Computed values

Calculations on a freestanding Hf0.5Zr0.5O2 membrane with (-111) faces and 5 cation layers, derived from the monoclinic P21/c polymorph (Hf and Zr in alternate planes, at -1.5% biaxial strain, bare) with r2SCAN+rVV10 (remark: not checked against measurements) yield an effective coordination number in cation layer 1, counted from the surface with the higher vacuum level of 5.9, an effective coordination number in cation layer 2, counted from the surface with the higher vacuum level of 6.8, an effective coordination number in cation layer 3, counted from the surface with the higher vacuum level of 6.8, an effective coordination number in cation layer 4, counted from the surface with the higher vacuum level of 6.8 and an effective coordination number in cation layer 5, counted from the surface with the higher vacuum level of 5.9.
Calculations on the aqueous equilibrium [MoOF2(OH)2]⁻ + HF ⇌ [MoOF3(OH)(H2O)]⁻ with ωB97M-V/SMD//B3LYP-D4 with no outer waters (remark: not checked against measurements, and ωB97M-V/SMD's mean absolute error on binding constants is 8.1 log units) yield a log K at 25 °C of 6.2 and a standard reaction Gibbs energy at 25 °C of -35.2 kJ/mol.
Calculations on layered hexagonal (held flat) AlN with La on 8.33% of the cation sites (clamped to the wurtzite phase's (0001) plane at +3% biaxial strain, one quasi-random Al44La4N48 cell) with r2SCAN meta-GGA (remark: not checked against measurements) yield a relative energy (wurtzite film = 0) of 269.8 meV per formula unit.
Calculations on an In atom (bonded to 5 O; 2.66 Å from the defect) at interstitial H (charge -1; as a hydroxyl; nearest metals In at 2.3 Å, Zn at 2.4 Å, Zn at 2.6 Å, In at 2.7 Å and Zn at 2.7 Å) in a-InZnO (In:Zn = 1:3) with r2SCAN meta-GGA (remark: such values missed their lab check, which had only other elements; a learned potential made the glass; it may ionize in a larger cell; metals trap two of the electrons, and in HSE06 such forms are almost never as stable as charge +1) yield a C_Q(¹¹⁵In) of 264 MHz and a η_Q of 0.54.
Calculations on oxygen substituting for nitrogen in β-silicon nitride in P63/m (on the N site with 3 Si neighbours at a mean 1.73 Å, net spin 1 μB at charge 0 and 0 μB at charge -1) with DD-r2SCAN (remark: one charge is never the lowest (negative U); such values missed their lab check) yield an E_rel (q = 0, from the q = -1 geometry) of 1.29 eV, an electron–phonon coupling strength (Huang–Rhys factor) in charge state 0, from the geometry of charge state -1 of 24, a 1D effective phonon energy ħΩ, charge 0, 0/-1 CCD of 48 meV, an E_rel (q = -1, from the q = 0 geometry) of 1.33 eV, an electron–phonon coupling strength (Huang–Rhys factor) in charge state -1, from the geometry of charge state 0 of 24 and a 1D effective phonon energy ħΩ, charge -1, 0/-1 CCD of 50 meV.
Calculations on Al(CH3)2F* on Al-terminated Al3Ti(110) with optB88-vdW//rev-vdW-DF2 (remark: the same calculation in rev-vdW-DF2 missed its lab check on binding energies; some starts fell apart, so it may be short-lived) yield a ΔG_ads (harmonic approximation, 200 °C, 10 Pa) of 0.02 eV, a ΔG_ads (harmonic approximation, 300 °C, 10 Pa) of 0.28 eV and a ΔG_ads (harmonic approximation, 400 °C, 10 Pa) of 0.55 eV.
Calculations on gaseous GaI (name: gallium monoiodide) with r2SCAN-D4//ωB97X-D3(BJ) (remark: this method's mean absolute error is over its lab check's limit) yield a first vertical ionization energy of 9.03 eV.
Calculations on the etch step (*Si)GeH3 + HF(g) + H2O(g) → *SiH + GeH3F(g) + H2O(g) (HF breaking the last Ge-Si back bond, with H2O as the proton's relay) on Si(111) surface with each topmost Si atom bonded to one H atom (1.15 nm² cell) with r2SCAN+rVV10 (remark: its k-points omit Γ, so the gap may be too wide; the saddle covers only part of the step) yield a calculated electronic gap of the thin slab model at the TS geometry, counting surface states of 1.41 eV.